Calculated properties

According to SCAN+rVV10, a neutral native bismuth interstitial (Bi_i) in trigonal NaGeBiTe3 [P3m1, No. 156] (periodic cell with 24 atoms) (remark: doubtful: the moment doesn't fit the electron count, so bands are partly filled on this k-mesh) has a net spin moment of the cell of 0.564 μB and a largest spin moment on one atom of 0.052 μB. According to optB86b-vdW+SOC, a neutral vacant rubidium site (Vac_Rb) (12-fold site) in cubic rubidium chromium hydride Rb3CrH6 [Fm-3m, No. 225] (periodic cell with 40 atoms) has a net spin moment of the cell of 11 μB, a largest spin moment on one atom of 2.736 μB and a largest orbital moment on one atom, in size of 0.103 μB.